Computed values

| formula | symmetry | system | theory | result |
|---|---|---|---|---|
| MoRu3RhAl3 | Amm2 | - | optB88-vdW | average DOS within approximately ±0.2 eV of the Fermi level 0.271 states/eV per atom |
| Hf3Si2 | P4/mbm | biaxially strained by -3% in the (110) plane, cell otherwise fixed | PBEsol | average DOS within approximately ±0.2 eV of the Fermi level 0.649 states/eV per atom; energy difference ΔE with respect to the unstrained lattice 37.04 meV/atom; mean in-plane stress (negative in compression) -12.11 GPa |
| 1T-vanadium ditelluride | P-3m1 | shear strain of +6.75% between the [1-100] and [11-20] directions | LDA | average DOS within approximately ±0.2 eV of the Fermi level 0.884 states/eV per atom; mean Fermi speed 2.405 10⁵ m/s; electron spin polarization in an energy window around EF 19.73 %; maximum site-projected spin moment 0.806 Bohr magnetons; energy difference ΔE with respect to the unstrained lattice 13.74 meV/atom; shearing stress 2.616 GPa |
| ordered CdSe0.25Te0.75 | P4/mmm | - | MS2 | average DOS within approximately ±0.2 eV of the Fermi level 0.372 states/eV per atom |
| TaAgAl | I4mm | lattice parameters set to TaPtAl values | r²SCAN | average DOS within approximately ±0.2 eV of the Fermi level 0.429 states/eV per atom; mean Fermi speed 4.685 10⁵ m/s; free-carrier plasma energy averaged over all directions 4.259 eV; free-carrier plasma energy in the ab plane 4.841 eV; c-axis unscreened plasma energy 2.748 eV; ρ0λ averaged over transport directions 14.16 10⁻¹⁶ Ω m² |
| Ti2VNi | P4/mmm | - | HISS | average DOS within approximately ±0.2 eV of the Fermi level 0.775 states/eV per atom; mean Fermi speed 4.341 10⁵ m/s |
| MoCo3 | I4/mmm | on the lattice of MoPt3 | LDA+SOC | average DOS within approximately ±0.2 eV of the Fermi level 1.500 states/eV per atom; maximum site-projected spin moment 1.204 Bohr magnetons; maximum magnitude of the site-projected orbital moment 0.084 Bohr magnetons |
| Ta4WNb | P4/mmm | - | r²SCAN | average DOS within approximately ±0.2 eV of the Fermi level 1.106 states/eV per atom; free-carrier plasma energy averaged over all directions 7.269 eV; free-carrier plasma energy in the ab plane 7.987 eV; c-axis unscreened plasma energy 5.559 eV; ρ0λ averaged over transport directions 5.646 10⁻¹⁶ Ω m²; in-plane ρ0 × λ (⊥ c) 4.599 10⁻¹⁶ Ω m² |
| δ-Al3Ni2 | - | shear strain of +2.25% between the [0001] and [11-20] directions | PBEsol | average DOS within approximately ±0.2 eV of the Fermi level 0.261 states/eV per atom; energy difference ΔE with respect to the unstrained lattice 1.946 meV/atom; shearing stress 2.100 GPa |
| A15 V3Pt | - | -0.75% axial strain in the [110] direction | HSE06 | average DOS within approximately ±0.2 eV of the Fermi level 0.931 states/eV per atom; energy difference ΔE with respect to the unstrained lattice 0.673 meV/atom; σ (uniaxial, tension positive) -2.199 GPa |
| Ag8Al | I4/mmm | (110) plane strained biaxially by -1.5% | PBEsol | average DOS within approximately ±0.2 eV of the Fermi level 0.278 states/eV per atom; energy difference ΔE with respect to the unstrained lattice 2.352 meV/atom; mean in-plane stress (negative in compression) -1.453 GPa |
| vanadium diphosphide (VP2) | C2/m | - | LDA | average DOS within approximately ±0.2 eV of the Fermi level 0.166 states/eV per atom |